First-principles data

F-covered α-cristobalite SiO2(101), 4.9 F per nm², ligand transfer F* + AlCl2(CH3) → Cl* + AlFCl(CH3), which hands Cl to a top Si atom (originally bonded to 3 O and 1 F), 1.63 nm² cell by transition-state theory on r²SCAN+rVV10 (remark: this method missed its lab check on barriers; a higher saddle may lie on the way; the products lie above the transition state) → log10 of the rate of crossing the barrier in s⁻¹ (from the gas at 1 Torr, per free site, 150 °C) -3.1, log10 of the rate of crossing the barrier in s⁻¹ (from the gas at 1 Torr, per free site, 250 °C) -2.5, log10 of the rate of crossing the barrier in s⁻¹ (from the gas at 1 Torr, per free site, 350 °C) -2.1, log10 of the rate constant of crossing the barrier in s⁻¹ (from the adsorbed state, 150 °C) 1.7, log10 of the rate constant of crossing the barrier in s⁻¹ (from the adsorbed state, 250 °C) 3.6, log10 of the rate constant of crossing the barrier in s⁻¹ (from the adsorbed state, 350 °C) 4.9